First-principles data

| compound | symmetry | system | method | remark | result |
|---|---|---|---|---|---|
| Ti5IrGa2 | I4/mmm, no. 139 | (100) surface, slab thickness = 9.0 Å | DFT (PBEsol) | - | specific surface energy 2.0 J m⁻² |
| Mn5Si | P4/mmm | - | DFT (PBEsol) | - | vt (polycrystal) 4.018 km/s; Debye temperature from elastic constants 609.3 K |
| NiSe (nickel selenide) | P42/mnm, no. 136 | (101) surface, slab thickness = 9.3 Å | MS0 | doubtful: it includes the strain energy of another functional's geometry | specific surface energy 0.5 J m⁻² |
| Cs4RhO4 | C2/m, no. 12 | P on the O site (P_O), 1/16 substitution | HLE17 | - | net magnetic moment of the simulation cell (spin only) 9 μ_B; largest local magnetic moment (spin contribution) 1.575 μ_B |
| La2RhAl4Ge2 | I4/mmm | (100) surface, 8.5 Å film | HSE06 hybrid DFT | - | calculated VBM–CBM gap 0.0 eV |
| VSnS4 | Pmn21, no. 31 | isolated sheet, 1 monolayer | r2SCAN+D3(BJ) | - | largest local magnetic moment (spin contribution) 1.128 μ_B |
| GaI2 | C2 | (100) surface, 12.4 Å film | HSE12s | - | electron affinity 3.6 eV |
| Ag2TeSe4 | Pbam, no. 55 | vanadium on the Te site, 1/4 substitution | HISS | - | net magnetic moment of the simulation cell (spin only) 1.039 μ_B; largest local magnetic moment (spin contribution) 1.932 μ_B |
| La3Sb | Pm-3m, no. 221 | neutral Sb self-interstitial (Sb_i), 32-site supercell, μ_Sb at the Sb-rich limit | MACE-MPA-0 (machine-learned potential) | doubtful: the cell, or its vacuum, may be too small for this result | formation energy E_f 1.4 eV |
| TiRu3Al2 | Cmmm, no. 65 | (010) surface, slab thickness = 19.0 Å | r2SCAN+rVV10 | - | vacuum work function 4.8 eV |
| Pt2Sn3 | P63/mmc | V substituting for Sn (6-fold site), 5.56% V | r2SCAN meta-GGA | - | lattice parameter a 4.357 angstrom; unit-cell parameter c 13.01 angstrom; average distance from the impurity site to the 6 nearest atoms 2.886 angstrom; change in average atomic volume -0.969 % |
| CdAlAsSe | R3m, no. 160 | Hg on the Al site (Hg_Al), 1/7 substitution | r2SCAN meta-GGA | - | substitution energy 2.4 eV |
| NaAgGa2Se4 | I-4, no. 82 | - | MACE-MPA-0 (machine-learned potential) | - | enthalpy of formation -0.7 eV atom⁻¹ |
| Mo3WPt4 | Fmm2, no. 42 | - | AM05 | - | average DOS within approximately ±0.4 eV of the Fermi level 0.683 states/eV per atom |
| K2W2O7 | P21/c | (010) surface, 6.9 Å film | DFT-LDA | - | calculated Eg^dir 2.780 eV |
| Ta8Co3NiAl12 | R-3m, no. 166 | - | r2SCAN meta-GGA | - | mass density 9.544 g/cm³; nearest-neighbor distance averaged over all atoms 2.588 angstrom; lattice parameter a 10.13 angstrom; unit-cell parameter c 11.78 angstrom; average distance from Ni to its 6 nearest neighbors 2.457 angstrom; average distance from Co to its 6 nearest neighbors 2.445 angstrom |